Formula, Symmetry, Case, Functional, V/N [Å^3/atom]
Ba2YCu3O8, P4/mmm, +2% biaxial strain in the (001) plane, PET-OMat-S (machine-learned potential), 13.1